First-principles data

orthorhombic Cu2SiSSe2(100) surface (space group Cmc2_1), 17.0 Å thick film by DFT-LDA => conduction band minimum below the vacuum level 3.78 eV
SrO3 (space group Aea2), (100) surface, 11.7 Å film by HSE12 => conduction band minimum below the vacuum level 0.71 eV
rhombohedral RbCaCl3(11-20) surface (space group R3c), 15.1 Å thick film by BEEF-vdW => conduction band minimum below the vacuum level 2.67 eV
tetragonal Li2BaGeO4(100) surface (space group I-42m), 10.8 Å thick film by r2SCAN meta-GGA => conduction band minimum below the vacuum level 2.47 eV
monoclinic CaLa2HfO6(010) surface (space group P2_1/c), 9.0 Å thick film by HSE06 hybrid DFT => conduction band minimum below the vacuum level 1.74 eV
Cu2CrS4, nanosheet by GGA-PBEsol => conduction band minimum below the vacuum level 5.02 eV
HgBiAs, (11-20) thin film, t ≈ 8 Å, outermost Hg atoms replaced with Cd by r2SCAN meta-GGA => conduction band minimum below the vacuum level 3.74 eV
orthorhombic InAlBP3(010) surface (space group Imm2), 3.7 Å thick film by TASK => conduction band minimum below the vacuum level 3.48 eV